1. Ti3Se in P1, #1, S-on-Se substitution (SSe), on 1 of 8 sublattice sites: DFT-r2SCAN near-Fermi-level density of states (DOS, window half-width ≈ 0.4 eV) 0.779 states/eV per atom
2. WSb2S(010) slab in C2/m, #12, 7.9 Å thin film: DFT-r2SCAN electron work function 4.38 eV
3. Sr2SnO4 in P42/ncm, Hf substituting for Sn, 1 in 4: DFT-PBEsol substitutional energy -5.38 eV
4. SnZrHf(100) slab in Pnma, #62, 11.7 Å thin film: DFT-PBEsol electron work function 3.76 eV
5. TaIr in Pmma, Cr substituting for Ir (site 1 of 2), 1 in 12: DFT (LDA) near-Fermi-level density of states (DOS, window half-width ≈ 0.4 eV) 0.813 states/eV per atom
6. ZnCd3S4 in P3m1, #156, neutral vacant Cd site (VCd) (site 1 of 6), 48 atoms/cell: OFR2 (remark: doubtful: the moment doesn't fit the electron count, so bands are partly filled on this k-mesh) net spin magnetisation per cell 0.728 μ_B, maximum atom-resolved spin moment 0.102 μ_B
7. Ni2W(110) slab in Immm, #71, 8.5 Å thin film: PET-OMat-S (machine-learned potential) surface energy per unit area 2.46 J/m^2
8. Zr3VIn2C2 in P3m1, B substituting for C (next to 3 V and 3 Zr), 1 in 8: HISS spin polarization ratio near the Fermi energy -6.40 %, maximum atom-resolved spin moment 1.567 μ_B
9. Ti2TaNbC4 in P4mm: MACE-MPA-0 (machine-learned potential) formation energy -0.77 eV atom⁻¹
10. orthorhombic PdSi(110) slab, 4.4 Å thin film: DFT-r2SCAN computed electronic band gap 0.00 eV [experiment: bulk PdSi (B31, Pnma): band gap = 0 eV (a metal, no gap)]
11. YLuW2N6 in C2/c: DFT-PBEsol formation energy -1.06 eV atom⁻¹
12. Au2Ti3Zr3 in Pmm2, #25, neutral vacant Zr site (VZr) (site 2 of 2), 32 atoms/cell: DFT-PBEsol near-Fermi-level density of states (DOS, window half-width ≈ 0.4 eV) 1.100 states/eV per atom
13. In4N3P in P3m1, neutral N vacancy (site 2 of 3), 32-atom cell, from the pure elements: DFT-PBEsol formation energy 1.33 eV
14. Ti2Zr3N5 in I4/mmm, #139, neutral vacant Zr site (VZr) (site 1 of 2), 50-atom simulation cell, with respect to the elemental phases: DFT-HSE06 (remark: doubtful: it includes the strain energy of another functional's geometry) formation energy 2.89 eV
15. MnRu2Sn in Fm-3m, (110) surface, 8.7 Å film: PBEsol+DMFT (remark: not the ground state) computed electronic band gap 0.00 eV
16. pyrite PtN2, Lu-on-Pt substitution (LuPt), on 1 of 8 sublattice sites: DFT-PBEsol substitutional energy -1.52 eV
17. La2Ir4GaAs3 in P-4m2: DFT-PBEsol near-Fermi-level density of states (DOS, window half-width ≈ 0.4 eV) 0.551 states/eV per atom
18. CuBaSbSe3(010) slab in P21/m, #11, 4.1 Å thin film: DFT-r2SCAN surface energy per unit area 0.31 J/m^2
19. CuMgBa in P4/nmm, #129, neutral vacant Cu site (VCu), 24 atoms/cell: HLE17 near-Fermi-level density of states (DOS, window half-width ≈ 0.4 eV) 0.817 states/eV per atom
20. Ag2Ba2Se3 in P-1, #2, Pb-on-Ag substitution (PbAg) (site 2 of 2), on 1 of 8 sublattice sites: r2SCAN+rVV10 net spin magnetisation per cell 1 μ_B, maximum atom-resolved spin moment 0.229 μ_B
21. Mg2AuSn in P4/mmm, (110) surface, 6.9 Å film: DFT-r2SCAN mean NN distance 2.896 Å, extent of the slab's atomic coordinates along the surface normal 5.056 Å, min. internuclear distance 2.741 Å
22. AmCl3(0001) slab in P63/m, #176, 8.2 Å thin film: TASK maximum atom-resolved spin moment 6.246 μ_B
23. TiS3 in P21/m, #11, Co-on-Ti substitution (CoTi), 12.5% Co doping: DFT (LDA) (remark: doubtful: the moment doesn't fit the electron count, so bands are partly filled on this k-mesh) computed maximum gap around the Fermi energy 0.284 eV, computed HOMO-LUMO energy gap ΔEHL 0.000 eV [experiment: undoped TiS3 (P21/m): band gap = 1.3 eV]
24. La2SeS3 in Imm2: DFT-r2SCAN electron effective mass m* 0.49 m₀